Within PBEsol, FeNiSi2Ti (space group I-4m2) is found to have a calculated band gap of 0.00 eV.
CuGaSTe (space group I212121) was studied in HISS, where its calculated band gap equals 1.89 eV.